Simulation summary

Crystal  System  Functional  Remark  s contribution to the local spin moment in the PAW sphere [electrons]  Atomic p spin population (PAW sphere) [electrons]  d contribution to the atomic spin moment inside the PAW sphere [electrons]
InGaZnO4 in the amorphous phase  In atom (neighbours O at 2.03, 2.10, 2.13, 2.24 and 2.25 Å; nearest metal Ga at 3.04 Å; 2.37 Å from the defect) at an O vacancy (charge +1; the missing O was bonded to 3 In and 1 Zn; nearest metals Zn at 1.8 Å, In at 2.2 Å, In at 2.4 Å, In at 2.5 Å and Zn at 3.0 Å)  LAK on r²SCAN geometries  a learned potential made the glass; this form is never the stable one in HSE06  0.002  0.001  0.003